[LDA] rock-salt VC [Fm-3m]: average DOS within approximately ±0.2 eV of the Fermi level = 0.552 states/eV per atom, average electron speed at the Fermi level = 4.730 10⁵ m/s
[HSE06] Pb3Zr2TiO9 [Pm, #6]: calculated minimum direct band gap = 4.139 eV
[PBEsol] ordered Cd0.5Zn0.5Al2O4 [F-43m, #216]: average electron effective mass = 0.32 m0
[PBEsol] theta-TaN [P-6m2], +0.5% biaxial strain in the (0001) plane: strain perpendicular to the (0001) plane = -0.185 %
[CHGNet 0.3.0 (machine-learned potential)] ordered Ga0.25Al0.75N [P-43m, #215], +5.4% shear strain between [001] and [110] (remark: without LO-TO splitting): ω_max(Γ) = 641 cm^-1
[GW (G0W0@PBE)] ordered Hf0.5Zr0.5S2 [P-3m1, #164]: calculated energy band gap = 1.5 eV
[PBEsol] ordered SrTi0.5Zr0.5O3 [P4/mmm, #123], at 6 GPa: atomic volume = 13 Å³ per atom
[PET-OMat-S (machine-learned potential)] TiAs [P63/mmc, #194], started as P63/mmc: bulk modulus K = 118 GPa
[PBEsol] TaMoGeSi3 [Amm2], -0.75% biaxial strain in the (001) plane: average DOS within approximately ±0.2 eV of the Fermi level = 0.268 states/eV per atom, energy relative to the unstrained structure = 2.235 meV atom⁻¹, mean biaxial stress (tension positive) = -3.295 GPa
[MACE-MPA-0 (machine-learned potential)] alpha-quartz GeO2: softest optical mode frequency at q = 0 (negative if unstable) = 103.6 cm^-1
[PBE] KCuH3 [I4/mcm, #140], -1.5% biaxial strain in the (001) plane (remark: without LO-TO splitting): ω_max(Γ) = 1528 cm^-1
[PBEsol] PtPdCo2 [C2/m, #12]: ⟨d⟩ from the Co site to its 12 NNs = 2.633 Å